Q: What does vdW-DF-C09 give for ZrTiSi₂ (P2₁/m) ((001)-plane biaxial strain: +1.6%)?
A: The average DOS within approximately ±0.2 eV of the Fermi level is 0.303 states/eV per atom.

Q: What does GFN1-xTB (tight binding) give for GeSi₃C₃Sn (P3m1) (at a pressure of 6 GPa)?
A: The average DOS within approximately ±0.2 eV of the Fermi level is 0.367 states/eV per atom.

Task: estimate the WC result for Ni₃Te₂ (P2₁/m) ((001)-plane biaxial strain: +1%).
Answer: average DOS within approximately ±0.2 eV of the Fermi level 0.817 states/eV per atom

Q: What does optB88-vdW give for FeB-type titanium monosilicide (Pnma) (+2.25% (001) biaxial strain, out-of-plane dimension fixed)?
A: The average DOS within approximately ±0.2 eV of the Fermi level is 0.335 states/eV per atom.

Q: What does rVV10 give for CsCl-type MgSc (+2% uniaxial strain parallel to [110])?
A: The average DOS within approximately ±0.2 eV of the Fermi level is 1.273 states/eV per atom and the ⟨vF⟩ is 2.940 10⁵ m/s.

Task: estimate the GGA-PBEsol result for TaNb2CN2 (P3m1).
Answer: average DOS within approximately ±0.2 eV of the Fermi level 0.397 states/eV per atom

Task: estimate the GGA-PBE result for RuPdZnPb (P4mm) ((001)-plane biaxial strain: +1.6%).
Answer: average DOS within approximately ±0.2 eV of the Fermi level 0.443 states/eV per atom, ⟨vF⟩ 4.688 10⁵ m/s, strain-induced change in total energy 4.716 meV/atom and mean in-plane normal stress in the tension-positive convention 2.655 GPa

Q: What does r2SCAN+rVV10 give for Co₂PtAl (Pmmm)?
A: The average DOS within approximately ±0.2 eV of the Fermi level is 0.760 states/eV per atom, the ⟨vF⟩ is 2.843 10⁵ m/s, the spin polarization P close to the Fermi level is -61.09 % and the max. atomic spin moment ms is 1.603 Bohr magnetons.

Q: What does GGA-PBE give for a nanosheet of ZrMoSe₄ (uniaxially strained in-plane by +1%, normal to a shortest lattice vector) (remark: doubtful: the cell may not be fully relaxed)?
A: The average DOS within approximately ±0.2 eV of the Fermi level is 0.551 states/eV per atom.

Task: estimate the GGA-PBE result for Sn₂CGe (R3m).
Answer: average DOS within approximately ±0.2 eV of the Fermi level 0.191 states/eV per atom

Task: estimate the GGA-PBEsol result for a nanosheet of TiSnSSe₃ (uniaxial ε = +3% along the shortest lattice translation).
Answer: average DOS within approximately ±0.2 eV of the Fermi level 0.248 states/eV per atom, strain-induced change in total energy 5.608 meV/atom and 2D uniaxial stress σ (positive in tension) 1.468 N/m

Task: estimate the GGA-PBEsol result for Ba₃Al₂Pb₂ (Immm).
Answer: average DOS within approximately ±0.2 eV of the Fermi level 0.386 states/eV per atom